Computed values

When gaseous SnMe3(NC4H8) (name: trimethyl(pyrrolidino)tin) is calculated with binary-encounter-Bethe (BEB) theory on G0W0 levels//ωB97X-D3(BJ) (remark: not checked against measurements), the electron energy at the peak of the ionization cross section is 69 eV.